Q: What does PBEsol give for intermetallic CaAg<sub>2</sub>Zn<sub>3</sub> in P6/mmm?
A: The rigidity modulus is 34 GPa and the tensile modulus is 90 GPa.